Computed values

formula	symmetry	case	method	remark	isotropic ²⁹Si hyperfine coupling a [MHz]	axial ²⁹Si hyperfine coupling b (A∥ = a + 2b) [MHz]
alpha-quartz SiO₂	P3₂21	P dopant on a Si site (P_Si), charge 0, spin 1/2, about C2 symmetry, nucleus: Si with 4 O at 1.61 to 1.62 Å, 3.02 Å from the atom with the most spin, mean of 2 alike	PBEsol on HSE06 geometries	this charge is never the stable one; the isotropic part lacks core polarization	0.60	-1.11
zinc-blende SiC	-	O dopant on a C site (O_C), 3C polytype, charge +1, spin 1/2, about Td symmetry, nucleus: Si with 3 C at 1.84 Å and 1 O at 2.02 Å, with the most spin, mean of 4 alike	DD-PBE0 on HSE06 geometries	the cell is far too small for this state; the isotropic part lacks core polarization	-8.46	-5.26
diamond cubic Si	Fd-3m	Au on Si's site next to N on Si's site, charge 0, spin 1, about C3v symmetry, nucleus: Si with 4 Si at 2.34 to 2.36 Å, 3.84 Å from the atom with the most spin, mean of 6 alike	r2SCAN on HSE06 geometries	the ground state is unsure; the isotropic part lacks core polarization	-10.2	-2.07
beta-Si₃N₄	-	Si-site vacancy (V_Si), charge -3, spin 1/2, about Cs symmetry, nucleus: Si with 4 N at 1.65 to 1.78 Å, part of the defect, 1.65 Å from the atom with the most spin	r2SCAN on HSE06 geometries	the isotropic part lacks core polarization	32.5	-1.97